Q: What does rev-vdW-DF2 give for the band of the Si-H stretch of SiH bonded to three Si (2 modes per cell) at the reacting site before the step SiH3* → SiH* + H2(g) (at two bonded surface atoms (Ge-SiH3 and Ge-H)) on otherwise H-covered Si(110) (1.3 nm² cell)?
A: The average length of the bonds undergoing the stretching vibration is 1.507 Å.